compound; functional; log10 of the holes per cm³; log10 of the compensating charge per cm³; log10 of the solubility per cm³; supersaturation [eV]
crystal of GaSb with germanium doping of 10^19.7 per cm³, thermally annealed at 375 °C following 550 °C growth at anion share 0.5 under hydrogen at 10^−2.5 bar; VASP (PBEsol); 19.71; 15.2; 20.51; -0.397